Calculated properties

r2SCAN+rVV10//rev-vdW-DF2 run on bond-scission step CH3C(O)2CHC(CH3)O(a) → acac(a) + O(a) on the Ru(10-11) slab, acac: acetylacetonate (remark: the same calculation in rev-vdW-DF2 missed its lab check) finished: forward activation barrier from the adsorbed reactant = 0.38 eV